Calculated properties

With SevenNet-l3i5 (machine-learned potential), we obtain for the (010) surface plane of monoclinic BaSnO₂ (barium tin oxide) in P2₁/c (5.5 Å film) a γ_surf of 0.11 J m-2.

With DFT-LDA, we obtain for the (110) surface plane of monoclinic NiCuSe₂S₂ in P2/m (8.7 Å film) (remark: doubtful: it includes the strain energy of another functional's geometry) a γ_surf of 0.45 J m-2.

With GGA-PBE, we obtain for the (110) surface plane of orthorhombic GeSiO₄ in C222₁ (15.2 Å film) a γ_surf of 0.90 J m-2.

Calculations on the (010) surface plane of orthorhombic nickel monogermanide (6.9 Å film) with GGA-PBEsol (remark: doubtful: it includes the strain energy of another functional's geometry) yield a γ_surf of 1.73 J m-2.

Calculations on the (112̄0) surface plane of rhombohedral Hf₃ZrN₄ (hafnium zirconium nitride) in R3̄m (4.8 Å film) with GGA-PBE yield a γ_surf of 2.73 J m-2.

Calculations on the (101̄0) surface plane of trigonal Hg₃Zn₂CdS₃Se₃ in P31m (18.5 Å film) with DFT-LDA (remark: doubtful: it includes the strain energy of another functional's geometry) yield a γ_surf of 0.45 J m-2.

With GGA-PBE, we obtain for the (010) surface of HfTaNbC3 in Imm2 (4.5 Å film) (remark: doubtful: it includes the strain energy of another functional's geometry) a γ_surf of 1.85 J m-2.

Measurements on Au (fcc, Fm-3m) find a mean surface energy of 1.4 J/m² (solid surface tension). Calculations on the (111) surface plane of fcc gold (21.2 Å film) with WC yield a γ_surf of 0.99 J m-2.

Calculations on the (112̄0) surface plane of rhombohedral CaMgGe₂Si₂ in R3m (3.8 Å film) with GGA-PBEsol yield a γ_surf of 0.81 J m-2.

Calculations on the (100) surface plane of orthorhombic PtNiSi₂ (platinum nickel silicide) in Pmn2₁ (7.0 Å film) with r2SCAN+rVV10 (remark: doubtful: it includes the strain energy of another functional's geometry) yield a γ_surf of 1.99 J m-2.

Calculations on the (11-20) surface of In2GaSb3 in P3m1 (6.8 Å film) with GGA-PBEsol yield a γ_surf of 0.47 J m-2.

With GGA-PBE, we obtain for the (110) surface plane of tetragonal intermetallic Ni₂MnFe in P4/mmm (7.4 Å film) (remark: doubtful) a γ_surf of 1.98 J m-2.

With AM05, we obtain for the (010) surface plane of monoclinic In₂GaAlN₄ (indium gallium aluminum nitride) in Cm (6.7 Å film) (remark: doubtful: it includes the strain energy of another functional's geometry) a γ_surf of 1.52 J m-2.

Calculations on the (100) surface of SbSe3 in P4/mmm (5.8 Å film) with GGA-PBEsol yield a γ_surf of 0.31 J m-2.

Calculations on the (010) surface plane of orthorhombic TiGeO₄ in Cmmm (6.4 Å film) with r2SCAN+rVV10 (remark: doubtful: it includes the strain energy of another functional's geometry) yield a γ_surf of 1.12 J m-2.

With GGA-PBEsol, we obtain for the (0001) surface plane of rhombohedral lanthanum oxide fluoride (6.7 Å film) a γ_surf of 0.88 J m-2.

Calculations on the (100) surface plane of monoclinic Sr₄CuCoN₄ (strontium copper cobalt nitride) in C2/m (18.6 Å film) with GGA-PBE (remark: doubtful: it includes the strain energy of another functional's geometry) yield a γ_surf of 0.69 J m-2.

With r²SCAN, we obtain for the (001) surface plane of tetragonal intermetallic TiAu₂ in I4/mmm (8.5 Å film) (remark: doubtful: it includes the strain energy of another functional's geometry) a γ_surf of 1.75 J m-2.

Calculations on the (010) surface plane of orthorhombic indium(II) sulfide in Pnnm (10.7 Å film) with MACE-MPA-0 (machine-learned potential) yield a γ_surf of 0.64 J m-2.

Calculations on the (001) surface plane of orthorhombic zirconium ruthenium phosphide in Pnma (7.3 Å film) with r2SCAN+rVV10 yield a γ_surf of 2.73 J m-2.

Calculations on the (112̄0) surface plane of rhombohedral GaAlNAs in R3m (5.4 Å film) with GGA-PBE yield a γ_surf of 0.46 J m-2.

Calculations on the (0001) surface plane of hexagonal KMo₃Te₃ (potassium molybdenum telluride) in P6₃/m (9.1 Å film) with SevenNet-0 (machine-learned potential) yield a γ_surf of 0.53 J m-2.

With GGA-PBE, we obtain for the (010) surface plane of orthorhombic VRuO₄ (vanadium ruthenium oxide) in Cmmm (10.0 Å film) a γ_surf of 0.78 J m-2.

Calculations on the (11-20) surface of PbSi3C4 in P3m1 (4.8 Å film) with GGA-PBEsol yield a γ_surf of 1.93 J m-2.